Relaxed structures from a DFT study of Mg on B's site in BN (P63/mmc); at the measured lattice

They can include metastable forms, forms that only their symmetry keeps from distorting, and reference structures, such as a clean host or a free molecule. Many lattices were held, and may come from another functional. Learned potentials proposed many of the starting structures, and made any amorphous part.

A supercell with the defect (83 B, 1 Mg and 84 N atoms, net moment 1 μB), relaxed in HSE06:
168
Lattice="-8.764 6.5056 -6.661 -8.764 6.5056 6.661 8.764 6.5056 -6.661" pbc="T T T"
N -1.268 13.916 -11.616
N 0.168 11.514 -11.387
Mg -1.298 12.293 -10.461
B -6.262 9.393 -8.324
B -3.762 9.392 -8.284
B 1.26 9.393 -8.279
B 3.76 9.394 -8.329
N -5.008 10.119 -8.301
N 2.507 10.119 -8.297
B -5.016 11.561 -8.289
N -6.26 12.286 -8.319
N -1.252 12.289 -8.295
B -6.262 13.733 -8.32
B -3.762 13.738 -8.261
N -5.006 14.456 -8.308
N -2.503 14.459 -8.251
B -5.009 15.905 -8.322
N -6.258 16.624 -8.333
B -1.249 9.391 -8.248
N -2.504 10.119 -8.234
N 0.003 10.118 -8.223
B -2.527 11.551 -8.204
B 0.027 11.552 -8.211
N -3.757 12.288 -8.242
B -1.25 13.761 -8.209
N -6.19 5.059 -5.089
N 3.704 5.074 -5.087
B -4.969 5.79 -5.058
B 4.959 5.786 -5.084
N 4.978 7.257 -5.103
B -8.721 7.98 -5.058
B 3.738 7.978 -5.057
B 6.212 8.004 -5.094
N -8.748 9.432 -5.055
B -10.012 10.149 -5.052
N -7.465 15.886 -5.074
B -6.224 16.625 -5.067
N -3.724 5.067 -5.032
N -1.244 5.07 -4.994
N 1.236 5.074 -5.014
N 6.137 5.052 -4.988
B -7.452 5.753 -4.957
B -2.488 5.795 -5.004
B -0.004 5.798 -4.997
B 2.476 5.802 -5.047
N -7.487 7.235 -5.022
N -4.988 7.241 -5.026
N -2.494 7.241 -4.995
N -0.002 7.244 -4.991
N 2.489 7.251 -5.032
B -6.244 7.96 -5.028
B -3.744 7.963 -5
B -1.249 7.966 -4.982
B 1.245 7.971 -4.999
N -6.247 9.411 -5.019
N -3.745 9.409 -4.988
N -1.248 9.411 -4.974
N 1.249 9.416 -4.986
N 3.746 9.426 -5.027
B -7.493 10.145 -5.027
B -4.996 10.129 -4.998
B -2.497 10.13 -4.974
B 0.001 10.135 -4.971
B 2.498 10.142 -4.996
N -10.011 11.591 -5.028
N -7.5 11.586 -5.017
N -4.994 11.573 -4.995
N -2.494 11.575 -4.979
N 0.003 11.58 -4.973
B -8.755 12.313 -5.022
B -6.243 12.298 -5.011
B -3.745 12.296 -4.984
B -1.246 12.299 -4.966
N -6.236 13.735 -5.029
N -3.738 13.738 -4.994
N -1.243 13.743 -4.98
N -8.753 13.753 -5.02
B -10.005 14.495 -5.009
B -7.487 14.459 -5.048
B -4.988 14.461 -5.019
B -2.493 14.465 -4.985
N -10.001 15.934 -4.974
N -4.974 15.901 -5.041
B -8.702 16.642 -4.941
B -2.502 2.888 -1.677
B 0 2.888 -1.672
N -3.754 3.612 -1.676
N -1.251 3.612 -1.679
N 1.253 3.612 -1.673
B -3.752 5.058 -1.671
B -1.251 5.057 -1.68
B 1.25 5.057 -1.672
N -2.502 5.78 -1.678
N 0.001 5.78 -1.678
B -5.003 7.227 -1.652
B -2.501 7.227 -1.671
B 0.001 7.227 -1.672
N -3.755 7.949 -1.668
N -1.25 7.949 -1.67
N 1.254 7.949 -1.671
B -6.256 9.398 -1.656
B -3.753 9.396 -1.665
B -1.25 9.396 -1.659
B 1.252 9.397 -1.663
N -12.518 10.121 -1.662
N -7.511 10.121 -1.657
N -5.007 10.118 -1.673
N -2.503 10.118 -1.663
N 0.002 10.118 -1.661
B -15.024 11.565 -1.667
B -12.52 11.569 -1.671
B -10.015 11.571 -1.665
B -7.509 11.568 -1.672
B -5.005 11.565 -1.675
B -2.501 11.564 -1.656
B 0 11.564 -1.654
N -13.771 12.288 -1.676
N -11.267 12.29 -1.67
N -8.762 12.29 -1.669
N -6.258 12.288 -1.682
N -3.755 12.286 -1.673
N -1.25 12.286 -1.668
B -13.773 13.733 -1.667
B -11.268 13.735 -1.654
B -8.761 13.735 -1.654
B -6.256 13.733 -1.674
B -3.754 13.731 -1.673
B -1.251 13.728 -1.663
N -15.023 14.455 -1.668
N -12.519 14.457 -1.652
N -7.51 14.457 -1.653
N -5.006 14.456 -1.678
N -2.502 14.454 -1.67
B -6.25 5.056 -1.616
N -7.507 5.783 -1.559
N -5.005 5.781 -1.65
B -7.503 7.23 -1.588
N -8.762 7.953 -1.581
N -6.259 7.95 -1.635
B -11.268 9.407 -1.633
B -8.761 9.406 -1.628
N -10.015 10.122 -1.647
N -10.014 14.458 -1.632
N -2.52 2.943 1.594
B -3.772 3.655 1.626
N -3.759 5.094 1.646
B -2.499 5.813 1.64
N -2.498 7.254 1.642
B -3.758 7.967 1.629
N -6.269 9.409 1.641
N -3.771 9.401 1.593
B -12.498 10.127 1.639
B -5.019 10.133 1.601
B -2.516 10.148 1.626
N -6.262 5.08 1.676
B -7.511 5.799 1.687
B -5.012 5.807 1.662
N -7.512 7.242 1.681
N -5.012 7.246 1.654
B -8.759 7.964 1.683
B -6.262 7.967 1.661
N -11.251 9.403 1.664
N -8.761 9.407 1.673
B -10.007 10.131 1.671
B -7.515 10.134 1.655
N -7.511 5.781 4.997
B -7.512 7.225 4.998
N -8.763 7.949 4.998
